Task: estimate the r2SCAN meta-GGA result for an interstitial H2 molecule in amorphous In-Ga-Zn oxide (In:Ga:Zn = 1:1:4) (Fermi level at the conduction band minimum, against H2 gas) (remark: a learned potential made the glass; not checked against measurements).
Answer: intact-H<sub>2</sub> formation energy standard deviation (over sites next to voids, defect charge 0) 0.14 eV

Q: What does r2SCAN meta-GGA give for an interstitial N2 molecule in amorphous In-Ga-Zn oxide (In:Ga:Zn = 3:1:1) (Fermi level at the conduction band minimum, against N2 gas) (remark: a learned potential made the glass; not checked against measurements; without dispersion)?
A: The s.d. of the q = 0 defect formation energy (DFE) among sites next to voids is 0.41 eV.

Task: estimate the HSE06 (relaxed in HSE06) result for one added water molecule (whole or as two hydroxyls) in amorphous InGaZnO4 of low density (4.75 g/cm³) (Fermi level at the conduction band minimum, against water vapour) (remark: a learned potential made the glass; not checked against measurements, and a related check on crystals missed; without dispersion).
Answer: standard deviation over sites beside voids of the formation energy (charge 0, as two hydroxyls) 0.41 eV and standard deviation over sites beside voids of the formation energy (charge 0, as a whole molecule) 0.22 eV

Q: What does r2SCAN meta-GGA give for molecular N<sub>2</sub> trapped interstitially in an amorphous In/Ga/Zn oxide, In:Ga:Zn = 4:1:1 (ε<sub>F</sub> at the CBM, chemical potential taken from N<sub>2</sub> gas) (remark: a learned potential made the glass; not checked against measurements; without dispersion)?
A: The s.d. of the q = 0 defect formation energy (DFE) among sites next to voids is 0.32 eV.